Simulation summary

With PBE+SOC, we obtain for cubic Se [No. 221] a density of states within about 0.2 eV of the Fermi energy of 0.506 states/eV per atom and a ⟨v$_F$⟩ of 15.23 10⁵ m/s.
With DFT (LDA), we obtain for MgSnSeTe [P-6m2] a density of states within about 0.2 eV of the Fermi energy of 0.572 states/eV per atom.
Calculations on rhombohedral Sc$_2$SeTe$_2$ [No. 166] with DFT (LDA) (remark: doubtful) yield a density of states within about 0.2 eV of the Fermi energy of 0.141 states/eV per atom.
With DFT-PBEsol, we obtain for rhombohedral NaSn$_2$As$_2$ [No. 166] ((0001) plane strained biaxially by +0.5%) a density of states within about 0.2 eV of the Fermi energy of 0.328 states/eV per atom, a strain energy per atom of 0.421 meV atom⁻¹ and a mean in-plane stress σ$_∥$ (positive = tensile) of 0.516 GPa.
With DFT (LDA), we obtain for Hg [P6/mmm] a density of states within about 0.2 eV of the Fermi energy of 0.266 states/eV per atom and a ⟨v$_F$⟩ of 10.23 10⁵ m/s.
Calculations on orthorhombic ordered Ta$_{1.5}$Nb$_{1.5}$Si$_2$ [No. 38] with DFT-r2SCAN yield a density of states within about 0.2 eV of the Fermi energy of 0.579 states/eV per atom.
With DFT-PBE, we obtain for hexagonal ordered Ti$_{0.5}$Zr$_{0.5}$N [No. 187] ((10$\bar{1}$0) plane strained biaxially by +3%) a density of states within about 0.2 eV of the Fermi energy of 0.317 states/eV per atom, a ⟨v$_F$⟩ of 4.911 10⁵ m/s, a strain energy per atom of 32.27 meV atom⁻¹ and a mean in-plane stress σ$_∥$ (positive = tensile) of 14.55 GPa.
With DFT-PBE, we obtain for tetragonal AgCuMn$_2$Sb$_2$ [No. 115] a density of states within about 0.2 eV of the Fermi energy of 0.523 states/eV per atom and a largest local spin magnetic moment μ$_{spin}$ of 3.437 μ_B.